Computed values

Task: estimate the PBEsol result for Mo2NbGe2 [P4/mbm].
Answer: lowest Γ-point phonon frequency excluding acoustic modes (imaginary reported as negative) -66.29 cm⁻¹